At the r2SCAN level, NaRb6SbTe (Imm2) shows a theoretical density of 2.41 g/cm³, an E_hull (compound itself excluded from the hull) of 91 meV/atom and an atomization energy per atom of 1.71 eV per atom.
According to r2SCAN, Cr2SeS2 (P-1) has a theoretical density of 4.51 g/cm³, an E_hull (compound itself excluded from the hull) of 8 meV/atom and an atomization energy per atom of 4.05 eV per atom.
At the r2SCAN level, Ag2TeI6 (Cc) shows a theoretical density of 5.15 g/cm³ and an atomization energy per atom of 1.93 eV per atom.
According to r²SCAN+rVV10, Rb6C36ClF5 (Pm) (no spin) has a theoretical density of 2.98 g/cm³ and an atomization energy per atom of 6.68 eV per atom.
At the r²SCAN+U level, MgCr2TiO6 (R3) shows a theoretical density of 4.54 g/cm³ and an E_hull (compound itself excluded from the hull) of 35 meV/atom.
At the r2SCAN level, RhNiP (P4/nmm) shows a theoretical density of 9.00 g/cm³, an E_hull (compound itself excluded from the hull) of -24 meV/atom, an atomization energy per atom of 5.20 eV per atom and a density of states at the Fermi level of 0.12 per eV per atom.
According to r2SCAN, NaVO2 (R-3m) has a theoretical density of 4.27 g/cm³.
According to r2SCAN, ZnMn3 (P4/mmm) has a theoretical density of 6.57 g/cm³, an E_hull (compound itself excluded from the hull) of 22 meV/atom, an atomization energy per atom of 2.82 eV per atom and a density of states at the Fermi level of 0.53 per eV per atom.
Experimentally, CrO3 (Ama2) has a cohesive energy of 1733.6 kJ/mol, or 4.4919 eV per atom (298.15 K, atomisation enthalpy at 298 K). Experimentally, CrO3 (orthorhombic, Ama2) has a density of 2.81 g/cm³. According to PBE, chromic anhydride (CrO3) (R3m) has a theoretical density of 2.27 g/cm³, an E_hull (compound itself excluded from the hull) of 578 meV/atom and an atomization energy per atom of 4.45 eV per atom.
At the r²SCAN+U level, Fe2Li3O5 (C2/m) shows a theoretical density of 4.02 g/cm³ and an E_hull (compound itself excluded from the hull) of 25 meV/atom.
As measured, BaB2O4 (β, R3c) has a density of 3.849 g/cm³. At the r²SCAN+rVV10 level, BaB2O4 (R-3c) shows a theoretical density of 3.82 g/cm³, an E_hull (compound itself excluded from the hull) of 8 meV/atom and an atomization energy per atom of 6.67 eV per atom.
At the r2SCAN level, Hf3SiC2 (P63/mmc) shows a theoretical density of 11.21 g/cm³, an E_hull (compound itself excluded from the hull) of 58 meV/atom, an atomization energy per atom of 7.45 eV per atom and a density of states at the Fermi level of 0.27 per eV per atom.
At the r²SCAN+U level, NiZnO2 (R-3m) shows a theoretical density of 6.86 g/cm³ and an E_hull (compound itself excluded from the hull) of 61 meV/atom.
According to r2SCAN, Sc2RuAu (Fm-3m) has a theoretical density of 9.11 g/cm³, an atomization energy per atom of 5.15 eV per atom and a density of states at the Fermi level of 0.54 per eV per atom.
According to r2SCAN, Na2BF5 (P2/c) has a theoretical density of 2.24 g/cm³ and an atomization energy per atom of 4.58 eV per atom.
According to r2SCAN, TiAlKO4 (P31c) has a theoretical density of 2.58 g/cm³, an E_hull (compound itself excluded from the hull) of 15 meV/atom and an atomization energy per atom of 5.97 eV per atom.
According to PBE, AuIrF8 (P2/m) has a theoretical density of 5.50 g/cm³, an E_hull (compound itself excluded from the hull) of 115 meV/atom, an atomization energy per atom of 3.18 eV per atom and a density of states at the Fermi level of 0.68 per eV per atom.
At the r²SCAN+U level, AlMnCl5 (C2/c) shows a theoretical density of 2.27 g/cm³ and an E_hull (compound itself excluded from the hull) of 20 meV/atom.
At the r²SCAN+rVV10 level, Cu3SbSe3 (Pnma) shows a theoretical density of 6.41 g/cm³, an E_hull (compound itself excluded from the hull) of 34 meV/atom and an atomization energy per atom of 3.50 eV per atom.
According to r2SCAN, RhY2Si2 (C2/m) has a theoretical density of 5.70 g/cm³, an E_hull (compound itself excluded from the hull) of -5 meV/atom, an atomization energy per atom of 5.64 eV per atom and a density of states at the Fermi level of 0.40 per eV per atom.
According to r2SCAN, C15 Co2Lu has a theoretical density of 11.09 g/cm³, an E_hull (compound itself excluded from the hull) of -22 meV/atom, an atomization energy per atom of 4.79 eV per atom and a density of states at the Fermi level of 1.10 per eV per atom.
According to r2SCAN, CuNiTe2O6 (P21/m) has a theoretical density of 6.60 g/cm³ and an atomization energy per atom of 4.01 eV per atom.
At the r2SCAN level, PdZn2O3 (P2/m) shows a theoretical density of 6.57 g/cm³ and an atomization energy per atom of 3.81 eV per atom.
At the r2SCAN level, ZrSe (P63/mmc) shows a theoretical density of 7.07 g/cm³, an E_hull (compound itself excluded from the hull) of 104 meV/atom, an atomization energy per atom of 5.56 eV per atom and a density of states at the Fermi level of 0.36 per eV per atom.